DFT results

## Cu2O(100) with 5.6 bridging OH per nm² (a model of copper's native oxide), HfCl4 adsorbed on a full inhibitor layer of butylphosphonic acid (bound by BuPO3H2 + OH* → PC4H10O3* + H2O; 5.6 per nm²), less one molecule per cell,, 1.43 nm² cell, gas at 10 Pa
transition-state theory on HSE06-D3(BJ)//r²SCAN+rVV10 results
remark: not checked against measurements; the adsorbed precursor has a lower state, perhaps behind a barrier; the reference layer relaxed to a lower form; with estimated vibrations
log10 θ_mol,eq (fractional, non-reactive) at 250 °C: -7.7

## short-circuited ZrB2(0001)/HfO2(001)/ZrB2(0001) capacitor with a polar Pca2_1 film and B-terminated electrodes, 8 cation planes thick, AlB2-type ZrB2 strained to fit the film, abrupt single-domain model, polarization counted from cubic fluorite, at the interface that the polarization points away from
r²SCAN+rVV10 results
remark: not checked against measurements
interplanar distance from the film's interfacial cation layer to the nearest electrode plane: 2.41 Å
out-of-plane buckling of the electrode's atomic layer adjacent to the film: 0.24 Å
σ_Bader (electrode half next to the interface): 5.10 e/nm²
Bader atomic charge averaged over the film's outermost O atoms: -1.58 e
height of the film's outermost O atom relative to its last cation plane: 1.23 Å

## (101) surface of α-cristobalite SiO2 with a single-silanol density of 4.9 nm⁻², etch step (*O)2SiF2 + FNO(g) → (*O)SiF3 + *ONO (FNO breaking the Si-O back bond; once the site has reacted with 1 HF), 1.63 nm² slab model
r²SCAN+rVV10 results
remark: this method missed its lab check on barriers; a lower path may exist
ΔE‡ relative to the adsorbed reactants: 0.60 eV
ΔE‡ measured from the separated reactants: 0.07 eV
backward barrier: 0.33 eV

## m-ZrO2(-111) fluorinated to 18.0 F per nm², reaction Zr* + 4 F* + 2 Ga(NMe2)3(g) → Zr vacancy + ZrF2(NMe2)2(g) + 2 GaF(NMe2)2(g) at a top Zr atom (originally bonded to already come out onto the surface, 6.4 Å from its site, and has 6 F), for a reconstructed variant of the surface, lateral cell area 1.33 nm²
rev-vdW-DF2//r²SCAN+rVV10 results
remark: r2SCAN+rVV10 missed its lab check on which materials etch; the surface has many rebuilt forms, and lower ones may exist; the surface is metastable, as it has a lower form
overall ΔE per removed atom: 2.85 eV

## H–Si(100)(2×1) with one Si–H bond per dimer atom, Si atom (in H2ISi; bonded to 2 H and I, and to Si of the surface) of the adsorbed product of the step Si-H* + SiH2I2 → Si-SiH2I* + HI, areal coverage of 0.85 per square nanometer
HSE06 ΔSCF on r²SCAN+rVV10 geometries results
remark: its lab check passed, but had no case like this; the product may have lower forms
Si 2p3/2 core-level binding energy (CLBE, from the surface's pre-adsorption vacuum level, aligned to one measured peak): 105.42 eV
ΔEB(Si 2p3/2) relative to the substrate line: 1.51 eV

## reaction Al(C2H5)* + H* → Al* + C2H6* on Al-terminated γ-TiAl(110)
r²SCAN+rVV10//rev-vdW-DF2 results
remark: the same calculation in rev-vdW-DF2 missed its lab check; the slab's lower magnetic state isn't used
Ea relative to separately adsorbed reactants: 2.23 eV

## non-crystalline HfO2, reaction Hf-O + NH3 → Hf-NH2 + H-O of one molecule with one Hf-O bond, for one representative 2.25 Å Hf–O bond, attacked Hf coordinated by 6 O, leaving O by 3 Hf, at 106° and 140° to the breaking bond
rev-vdW-DF2 on r²SCAN+rVV10 geometries results
remark: barely checked against measurements; a learned potential made the glass; other bonds change too; probably about 0.2 eV too low, to judge by coupled cluster on molecules; the search is unsure in glasses with a metal; the attacked bond doesn't fully break
saddle-point energy (isolated molecule + pristine glass taken as zero): 2.58 eV

## bare Mo(110), MoCl5 adsorbed on a full inhibitor layer of p-toluidine (bound by toluidine → C7H8N* + ½ H2; 2.0 per nm²), less one molecule per cell,, 1.54 nm² cell
transition-state theory on rev-vdW-DF2//r²SCAN+rVV10 results
remark: not checked against measurements; with estimated vibrations
Arrhenius Ea for molecular desorption at 400 °C: 4.98 eV
log10 of the rate constant for non-dissociative desorption in s⁻¹ at 250 °C: -29.9
log10 of the rate constant for non-dissociative desorption in s⁻¹ at 400 °C: -19.2
log10 of the rate constant for non-dissociative desorption in s⁻¹ at 550 °C: -12.4

## AlTiN2 in I4_1/amd, vacancy-mediated migration of platinum, ordered compound, not a random alloy, X_N–V_N pair (X = migrating atom)
optB86b-vdW on r²SCAN geometries results
remark: not checked against measurements; activation energies built on it missed their lab check
Em in the (001) plane: 3.65 eV
upper bound on the migration barrier for three-dimensional diffusion: 3.84 eV
peak energy of the highest impurity–vacancy exchange step, measured from the most strongly bound impurity–vacancy pair: 1.62 eV

## InGaZnO4 (amorphous, initially bare) after HF adsorption to a surface coverage of 6.0 per square nanometer, removal of one surface atom as InF3(g), A = 1.16 nm² per surface cell
r²SCAN+rVV10 results
remark: not checked against measurements; a rebuilt layer, which a real surface needn't reach; an upper bound; one patch of a glass that a learned potential made
lowest removal energy found among the sites, with any ligands supplied by the surface: 4.99 eV

## amorphous Al2O3 with 7.2×10¹⁴ OH/cm², reaction O-H* + MoCl5 → O-MoCl4* + HCl at a full inhibitor layer of butylphosphonic acid (bound by BuPO3H2 + OH* → PC4H10O3* + H2O; 5.4 per nm²), less one molecule per cell,, supercell area 1.11 nm², p_gas = 10 Pa
transition-state theory on HSE06-D3(BJ)//r²SCAN+rVV10 results
remark: not checked against measurements; from a constrained structure, not a true saddle; one patch of a glass that a learned potential made; the reference layer relaxed to a lower form; the slab has a lower form; the true top may be higher; with estimated vibrations
base-10 logarithm of the per-site net rate in s⁻¹ at 250 °C, assuming no competing reactions: -15.4
base-10 logarithm of the per-site net rate in s⁻¹ at 400 °C, assuming no competing reactions: -12.5
base-10 logarithm of the per-site net rate in s⁻¹ at 550 °C, assuming no competing reactions: -10.6

## formation of SiF(OH)3 and Si(OH)4 from H2O and Si(OH)3(OSiF(OH)2) in an aqueous medium, in pure water, 1 M undissociated molecules, continuum solvation only
DLPNO-CCSD(T)/CBS//B3LYP-D4 plus ωB97M-V/SMD solvation results
remark: checked against only a few measurements
reaction Gibbs energy ΔrG at 25 °C: 3.9 kJ/mol

## Si-terminated NiSi2(111) slab with adsorbed cyclo[C(CH2CH3)(SiI3)CHCHCHCH]
rev-vdW-DF2 results
ΔZPE_ads: 0.01 eV
net atoms-in-molecules (AIM) charge of the adsorbate: -1.10 e
work-function difference between the surface with and without the adsorbate, one adsorbate per 1.54 nm²: -0.07 eV
highest-frequency harmonic mode of the adsorbate: 3110 1/cm

## ScCl3 + HCOOH → Sc(HCOO)Cl2 + HCl (gas-phase protonolysis)
transition-state theory with Eckart tunneling on PW6B95-D3(BJ)//ωB97X-D3(BJ) results
remark: the same calculation in ωB97M-V missed its lab check on rates; in ωB97M-V at 300 °C it's limited by collisions, so only an upper bound; overstated, as the saddle lies below the reactants
common logarithm of the high-pressure limiting rate coefficient in cm³ molecule⁻¹ s⁻¹ at 100 °C: -9.4
common logarithm of the high-pressure limiting rate coefficient in cm³ molecule⁻¹ s⁻¹ at 200 °C: -9.4
common logarithm of the high-pressure limiting rate coefficient in cm³ molecule⁻¹ s⁻¹ at 300 °C: -9.4
common logarithm of the high-pressure limiting rate coefficient in cm³ molecule⁻¹ s⁻¹ at 400 °C: -9.7

## β-Si3N4 in P6_3/m, point defect Ta_i
r²SCAN with HSE06 band edges results
remark: a lower state may be missing; a charge may not be stable; the carriers may be the host's own
max. stable charge state q: 4 e

## the gas-phase dissociative electron attachment e⁻ + HfF3Cl → HfF2Cl + F⁻
PBE0-D3(BJ)//ωB97X-D3(BJ) results
remark: not checked against measurements
thermochemical threshold at 0 K: 3.53 eV